DFT results

Compound & Symmetry & Theory & Atomic volume [Å³ per atom] \\
\hline
PbSrI4 & No. 10 & r²SCAN+rVV10 & 43.8 \\